DFT results

Formula  Symmetry  Functional  Result
Li2ZnB2O5  Cm, #8  r2SCAN  ρ 3.01 g/cm3; formation energy with respect to competing phases 46 meV atom⁻¹; crystal binding energy relative to isolated atoms 5.45 eV/atom
cesium nickel iron oxide Cs2NiFeO4  P2221, #17  r2SCAN+U  ρ 5.10 g/cm3; formation energy with respect to competing phases 35 meV atom⁻¹